Simulation summary

When Cs₂TlFeF₆ (space group Fm3̄m) is calculated with DFT-PBE, the net moment is 0.50 μB per atom. When FeTaO₂Se₂ (space group P2/m) is calculated with hybrid DFT (HSE06), the net moment is 0.00 μB per atom. We ran DFT-PBE on MgMnO2 (space group C2/m) and found that its net moment is 0.00 μB per atom. When LiMnIrO₄ (space group Imma) is calculated with DFT (r2SCAN), the net moment is 0.43 μB per atom.